fluorinated α-Al2O3(0001) with 10.2 F/nm², reaction Al* + F* + HCOOH(g) → Al(HCOO)* + HF(g) at a top Al atom (originally bonded to 3 F and 3 O), reconstructed surface, 1.37 nm² cell | HSE06-D3(BJ)//r2SCAN+rVV10 (remark: not checked against measurements; the surface has many rebuilt forms, and lower ones may exist) | reaction energy for uptake of the ligand: -1.21 eV
(111) surface of BaF2, reaction Ba* + pyridine(g) → Ba(py)* (py = pyridine) at a top Ba atom (originally bonded to 7 F), 1.48 nm² slab cell | r2SCAN+rVV10 (remark: not checked against measurements) | reaction energy for uptake of the ligand: -0.56 eV
(-111) surface of HfF4, reaction HfH2* + F* + SiH4(g) → HfH3* + SiH3F(g) at a top Hf atom (originally bonded to 6 F), 1.78 nm² slab cell | rev-vdW-DF2//r2SCAN+rVV10 (remark: not checked against measurements) | reaction energy for uptake of the ligand: 0.82 eV
(100) surface of AgCl, reaction Ag* + Cl* + H(Me2amd)(g) → Ag(Me2amd)* + HCl(g) (Me2amd = N,N'-dimethylacetamidinate) at a top Ag atom (originally bonded to 4 Cl), 1.81 nm² slab cell | rev-vdW-DF2//r2SCAN+rVV10 (remark: not checked against measurements; the whole slab distorted, so it may not be the real surface) | reaction energy for uptake of the ligand: 0.33 eV
(111) surface of SrF2, reaction Sr* + F* + HCOOH(g) → Sr(HCOO)* + HF(g) at a top Sr atom (originally bonded to 7 F), 1.29 nm² slab cell | HSE06-D3(BJ)//r2SCAN+rVV10 (remark: not checked against measurements) | reaction energy for uptake of the ligand: 0.10 eV
(100) surface of LiF, reaction Li* + DME(g) → Li(DME)* (DME = 1,2-dimethoxyethane) at a top Li atom (originally bonded to 5 F), 1.18 nm² slab cell | RPBE//r2SCAN+rVV10 (remark: not checked against measurements) | reaction energy for uptake of the ligand: 0.26 eV
fluorinated (111) surface of cubic bixbyite In2O3, 3.4 F atoms/nm², reaction In(NH2)* + F* + NH3(g) → In(NH2)2* + HF(g) at a top In atom (originally bonded to 3 O and 3 F), 1.78 nm² slab cell | ωB97M-V//r2SCAN+rVV10 (remark: not checked against measurements) | reaction energy for uptake of the ligand: 0.78 eV
amorphous SiO2 with 1.4 free OH per nm², reaction Si* + Hhfac(g) → Si(hfac)* + H* (on O) at a top Si atom (originally bonded to 4 O), 1.45 nm² cell | RPBE//r2SCAN+rVV10 (remark: not checked against measurements; a state may be metastable; another Si also takes a fifth neighbour, which the equation doesn't show; one patch of a glass that a learned potential made; the site is in a strained three-membered ring; the surface is metastable, as it has a lower form) | reaction energy for uptake of the ligand: 0.03 eV
fluorinated monoclinic ZrO2(-111), with 18.0 F per nm², reaction ZrI* + F* + HI(g) → ZrI2* + HF(g) at a top Zr atom (originally bonded to 6 F; already out on the surface, 6.4 Å from its lattice site), in a rebuilt form of the surface, 1.33 nm² cell | r2SCAN+rVV10 (remark: not checked against measurements; a state may be metastable; the surface has many rebuilt forms, and lower ones may exist; the surface is metastable, as it has a lower form) | reaction energy for uptake of the ligand: 0.36 eV
amorphous-phase ZrF4, reaction Zr* + F* + HBr(g) → ZrBr* + HF(g) at a top Zr atom (originally bonded to 6 F), 1.39 nm² slab cell | r2SCAN+rVV10 (remark: not checked against measurements; one site of one small amorphous model) | reaction energy for uptake of the ligand: 0.24 eV
LaCl3(10-10), reaction La(CH3COO)* + Cl* + CH3COOH(g) → La(CH3COO)2* + HCl(g) at a top La atom (originally bonded to 8 Cl), 1.96 nm² cell | HSE06-D3(BJ)//r2SCAN+rVV10 (remark: not checked against measurements) | reaction energy for uptake of the ligand: -0.07 eV
δ-ZnCl2(100), reaction Zn* + PEt3(g) → Zn(PEt3)* at a top Zn atom (originally bonded to 4 Cl), 1.82 nm² cell | ωB97M-V//r2SCAN+rVV10 (remark: not checked against measurements) | reaction energy for uptake of the ligand: -1.29 eV
(-111) surface of HfF4, reaction Hf* + F* + Zn(C2H5)2(g) → Hf(C2H5)* + ZnF(C2H5)(g) at a top Hf atom (originally bonded to 6 F), 1.78 nm² slab cell | ωB97M-V//r2SCAN+rVV10 (remark: not checked against measurements) | reaction energy for uptake of the ligand: 1.01 eV
Cl-terminated m-HfO2(-111) (9.2 Cl nm⁻²), reaction Hf(CF3COO)* + Cl* + CF3COOH(g) → Hf(CF3COO)2* + HCl(g) at a top Hf atom (originally bonded to 4 O and 3 Cl), 1.31 nm² slab cell | RPBE//r2SCAN+rVV10 (remark: not checked against measurements; includes the strain of a crowded layer; may include a rearrangement of the surface) | reaction energy for uptake of the ligand: -0.56 eV
α-AlF3(01-12) with one added AlF3 unit, reaction Al(CF3COO)* + F* + CF3COOH(g) → Al(CF3COO)2* + HF(g) at the added Al atom (originally bonded to 5 F), 1.92 nm² cell | RPBE//r2SCAN+rVV10 (remark: not checked against measurements; a state may be metastable) | reaction energy for uptake of the ligand: 0.04 eV
amorphous-phase HfOF2, reaction HfI2* + F* + SiI4(g) → HfI3* + SiFI3(g) at a top Hf atom (originally bonded to 6 F), 1.39 nm² slab cell | rev-vdW-DF2//r2SCAN+rVV10 (remark: not checked against measurements; a state may be metastable; one site of one small amorphous model) | reaction energy for uptake of the ligand: -0.05 eV